Simulation summary

## Ge2O3(SO4) (Pmn21, #31), (010) face, terminated by O (out of 3 O), with S, 2 O (out of 3 O) and O beneath
r2SCAN+rVV10 results
surface energy γ: 0.1 J m-2

## chalcopyrite CdGeP2 (I-42d), self-trapped electron
r2SCAN results
remark: no self-trapped carrier was found
self-trapping energy: 0.00 eV

## α-SnO, oxygen vacancy paired with sodium substituting for tin
HSE06 results
association energy (energy released on pairing) for Na_Sn′ + V_O^•• → (Na_Sn–V_O)^•: 0.60 eV

## ordered In0.75Ga0.25P (P-43m, #215), (210) face, terminated by a half-occupied layer of InGa, with P beneath, from the bulk band edges
r2SCAN results
ionization potential (IP): 5.2 eV

## SrFe(PO4)F2 (P21/c, #14), (001) face, O-terminated, with O (out of SrPO), F, SrP (out of SrPO) and O2F beneath
r2SCAN+U results
local moment on the iron atoms nearest the surface: 3.94 μB

## lanthanum palladium antimonide La2PdSb2 (P63mc, #186), (0001) face, terminated by a half-occupied layer of La, with Sb, La and Pd beneath and, on the other side, terminated by a half-occupied layer of La, with Sb beneath
r2SCAN+rVV10 results
average surface energy of the two slab faces: 1.39 J m-2
average tensile surface stress (τ11 + τ22)/2: -0.2 N/m

## Ba6Pd2Ge (Fmmm)
r2SCAN+rVV10 results
formation enthalpy: -0.4 eV atom⁻¹

## Ba2MgSi2O7 (P-421m, #113), oxygen vacancy, Wyck. 4e, frac. coords [0.36, 0.86, 0.75]
r2SCAN with HSE06 band edges results
remark: further charges may be stable; From another starting structure this defect rearranged the whole cell, so a lower form exists, its energies are upper limits, and its levels may be wrong
ZPL energy for hole capture by the 0 charge state: 3.14 eV
lattice reorganization energy λ (h⁺ capture, initial q = 0): 1.26 eV
average phonon energy ⟨ħω⟩ for hole trapping at a defect of charge 0: 72 meV
Huang–Rhys factor S (lower bound, hole capture, q = 0): 17.5
classical barrier height Eb for nonradiative h⁺ capture at q = 0: 0.70 eV
PL band maximum ħω_max for radiative capture of a VBM hole in charge state 0: 1.88 eV

## double perovskite Sr2ScNbO6 (P21/c, #14), (001) face, terminated by 2 O, with ScNb beneath, from the bulk band edges
HSE06 results
ionization potential (IP): 6.8 eV

## monoclinic HfO2 (P21/c, #14), titanium substituting for hafnium paired with strontium substituting for hafnium
PBE0 results
remark: the host may rearrange around Sr_Hf–Ti_Hf(0)
charge-state transition level (0/−2) referenced to the VBM: 1.77 eV

## half-Heusler TaRuSb, (100) face, terminated by a half-occupied layer of Ru, with TaSb beneath
r2SCAN results
calculated band gap at the surface: 0.00 eV

## SrAgAsO4 (Cmcm, #63), chromium substituting for arsenic
r2SCAN with HSE06 band edges results
full width at half maximum of the emission band at 300 K for hole capture at charge 0: 0.61 eV

## Gd2O3 (Ia-3), (111) surface, ending in 3 O over 3 O and 3 O
r2SCAN results
surface energy γ: 1.0 J m-2

## C4H14CdCl4N2 (P21/c, #14), (011) face, Cl-terminated, with Cd2Cl2 beneath and, on the other side, HCl-terminated, with H beneath
r2SCAN+rVV10 results
average surface energy of the two slab faces: 0.32 J m-2
energy of filled surface states above the top of the valence band: 0.52 eV
average tensile surface stress (τ11 + τ22)/2: 0.0 N/m

## Ag2In2SeS3 (C2, #5), nickel substituting for indium
r2SCAN+rVV10 with HSE06 band edges results
charge-state transition level (0/−1) referenced to the VBM: 0.82 eV
charge-state transition level (0/−1) under the CBM: 0.53 eV

## La2SiO5 (C2/c, #15), nitrogen substituting for oxygen, Wyckoff position 8f (0.2, 0.44, 0.43)
r2SCAN with HSE06 band edges results
charge-state transition level (+1/0) referenced to the VBM: 1.16 eV
charge-state transition level (+1/0) under the CBM: 4.41 eV
charge-state transition level (0/−1) referenced to the VBM: 2.18 eV
charge-state transition level (0/−1) under the CBM: 3.38 eV

## gallium selenide Ga2Se5 (C2/m, #12), (20-1) face, Se-terminated, with Se and Ga beneath, from the bulk band edges
HSE06 results
EA: 3.9 eV

## Ba2PtO3 (Immm), (110) surface, ending in O over Ba2PtO2, from the bulk band edges
r2SCAN results
ionization potential (IP): 3.9 eV

## rutile MgF2 (P42/mnm), interstitial Cu
HSE06 results
charge-state transition level (+2/+1) referenced to the VBM: 3.41 eV
charge-state transition level (+2/+1) under the CBM: 6.06 eV
charge-state transition level (+1/0) referenced to the VBM: 7.82 eV
charge-state transition level (+1/0) under the CBM: 1.65 eV
charge-state transition level (0/−1) referenced to the VBM: 7.90 eV
charge-state transition level (0/−1) under the CBM: 1.57 eV

## thortveitite-type Mn2P2O7, (110) face, terminated by 2 O, with Mn beneath, from the bulk band edges
HSE06 results
EA: 1.7 eV

## rock-salt MnN (Fm-3m, #225), (100) face, MnN-terminated, with MnN beneath
r2SCAN results
directionally averaged tensile surface stress: 4.2 N/m

## SrCuSeF (P4/nmm, #129), chromium substituting for copper, in the growth limit that most favours this defect
r2SCAN with HSE06 band edges results
ΔHf (EF = E_VBM + Eg/2): 1.57 eV

## black P (Cmce, #64), oxygen on a lattice site, in the growth limit that most favours this defect
r2SCAN+rVV10 with HSE06 band edges results
formation energy at the VBM for charge state 0: 2.25 eV
formation energy at the VBM for charge state -1: 2.27 eV

## h-HfRuP, (10-10) face, Ru-terminated, with P beneath and, on the other side, HfRuP-terminated, with Ru beneath
r2SCAN results
average surface energy of the two slab faces: 2.18 J m-2
average tensile surface stress (τ11 + τ22)/2: 3.1 N/m

## double perovskite NaCa2IO6, fluorine substituting for oxygen, Wyck. 4e, frac. coords [0.26, 0.73, 0.43]
r2SCAN with HSE06 band edges results
no. of unpaired electrons for defect charge +1: 0.00
no. of unpaired electrons for defect charge 0: 1
no. of unpaired electrons for defect charge -1: 0.00

## indium aluminum arsenide InAl2As3 (Cc, #9)
r2SCAN+rVV10 results
convex hull distance ΔE_hull: 3 meV per atom
E_coh per atom: 3.74 eV atom⁻¹
density: 4.48 g cm⁻³

## copper zinc gallium telluride CuZn2GaTe4 (I-42m, #121), (001) face, terminated by a half-occupied layer of Zn, with 2 Te beneath
r2SCAN+rVV10 results
directionally averaged tensile surface stress: 0.0 N/m

## YPS4 (I41/acd, #142), (112) face, S-terminated, with a half-occupied layer of S and S beneath
r2SCAN results
average surface energy of the two slab faces: 0.26 J m-2
average tensile surface stress (τ11 + τ22)/2: 0.1 N/m

## m-LaVO4, fluorine substituting for oxygen, Wyck. 4e, frac. coords [0.39, 0.22, 0.12]
r2SCAN with HSE06 band edges results
remark: further charges may be stable
full width at half maximum of the emission band at 300 K for hole capture at charge 0: 0.73 eV

## thallium terbium sulfide TlTbS2 (R-3m, #166), (0001) face, terminated by a half-occupied layer of Tl, with S beneath
r2SCAN+rVV10 results
remark: 4f levels left out
directionally averaged tensile surface stress: 0.2 N/m

## chalcopyrite-type CuPN2
r2SCAN results
shortest P–N bond length: 1.65 Å
shortest Cu–N bond length: 2.09 Å

## Rh2TeO6 (P42/mnm, #136), (001) face, terminated by a half-occupied layer of TeO2, with RhO2 beneath
r2SCAN results
out-of-plane displacement of outer tellurium atoms (positive away from the slab centre): -0.04 Å
out-of-plane displacement of outer oxygen atoms (positive away from the slab centre): -0.12 Å